DFT results

hcp zinc, (10-11) slab, terminated by Zn over Zn / r²SCAN / specific surface energy: 0.94 J m⁻² [observed: Zn (P63/mmc): mean surface energy = 0.83 J/m² (solid at melting point)]
LaSi₂P₆ in Cmc2₁, #36, (010) slab, terminated by 3 P over LaP₃ / r²SCAN / specific surface energy: 0.71 J m⁻²
TlNa₃Cs₂O₄ in P2₁/c, #14, (011) slab, terminated by O over Na / r²SCAN / specific surface energy: 0.41 J m⁻²
YRhGe in Pnma, (100) surface, ending in half a plane of Y over Rh / r²SCAN / specific surface energy: 1.65 J m⁻²
Sc2Hf3N4 in P-3m1, (10-10) surface, ending in ScHfN over HfN2 / r²SCAN / specific surface energy: 2.81 J m⁻²
Os₂BaP₂ in I4/mmm, #139, (101) slab, terminated by P over Os / r²SCAN / specific surface energy: 1.57 J m⁻²
VMnLa₂O₆ in P2₁/c, #14, (10-1) slab, terminated by O over O and O / r2SCAN+U / specific surface energy: 1.16 J m⁻²
AlSr₃As₃ in Cmce, #64, (201) slab, terminated by Sr over As, Sr, As, Al, Sr, As and Sr / r2SCAN+rVV10 / specific surface energy: 0.84 J m⁻²
PdYGe in Imm2, #44, (100) slab, terminated by PdYGe over PdYGe / r²SCAN / specific surface energy: 1.51 J m⁻²
K2Cu3(SeO3)4 in P-1, (001) surface, ending in Se over 2 O / r²SCAN / specific surface energy: 0.11 J m⁻²
barium digermanate in Cmce, #64, (133) slab, terminated by 2 O (out of Ba₂O₁₀) over Ba₂O₈ (out of Ba₂O₁₀) and 4 Ge / r²SCAN / specific surface energy: 0.92 J m⁻²
Pt₈Mn in I4/mmm, #139, (301) slab, terminated by Pt8Mn over Pt8Mn / r²SCAN / specific surface energy: 1.72 J m⁻²
HZO in P2₁/c, #14, (010) slab, terminated by 2 O over HfZr / r²SCAN / specific surface energy: 1.41 J m⁻²
Ti₃Ca₂O₈ in C2/m, #12, (100) slab, terminated by Ca over 4 O / r²SCAN / specific surface energy: 1.09 J m⁻²
Al₂SiTe in I-42d, #122, (001) slab, terminated by a half-occupied layer of Al over SiTe / r2SCAN+rVV10 / specific surface energy: 1.09 J m⁻²
BiKP₂S₆ in P2₁, #4, (100) slab, terminated by S over S / r²SCAN / specific surface energy: 0.19 J m⁻²